- ZrSnTe (P4/nmm), dilute limit of Cu doping: r²SCAN (remark: it replaces Sn) solution energy at the solubility limit 0.21 eV, volume change -14.4 Å³ per solute atom
- Cd3BeS4 (I-42m), In_{Cd} defect, 4d (0, 0.5, 0.25), growth limit minimizing the defect's ΔHf: r2SCAN with HSE06 band edges (remark: further charges may be stable) ΔHf (EF = E_VBM + Eg/2) -0.41 eV